| Formula | System | Functional | Remark | Result |
|---|---|---|---|---|
| (1 0 1) CaC2-type YbC2 surface | terminated by half a layer of Yb over C | DFT-r2SCAN | - | average surface stress (f_xx + f_yy)/2 (positive in tension) -0.2 N/m |
| Ge | In_Ge–S_Ge pair | DFT-HSE06 | a level of In_Ge–S_Ge(-1) may be missing | binding energy of the complex for In_Ge (q = -1) + S_Ge (q = 0) -> (In_Ge–S_Ge) (q = -1) (isolated defects minus complex) 0.78 eV |